r2SCAN gives a neutral Cu vacancy defect (Vac(Cu)) in orthorhombic Y5Mg8Cu5 in Pmma (Wyckoff position 2e at (0.25, 0, 0.78), Cu-rich limit) an unrelaxed formation energy E_f of 0.90 eV and a change in total magnetization of 0.0 μ_B.